Computed values

formula; symmetry; case; functional; atomic volume [Å^3/atom]
Y₂ScRh₃Ni₃In₃; Imm2, no. 44; biaxial ε∥ = +0.5%, (010) plane; r²SCAN+rVV10; 16.9